First-principles data

* orthorhombic RhSe2 in Pnma, orthorhombic: r2SCAN meta-GGA formation energy -0.52 eV per atom
* rhombohedral AlSbO3 in R-3, rhombohedral: r²SCAN+rVV10 formation energy -2.41 eV per atom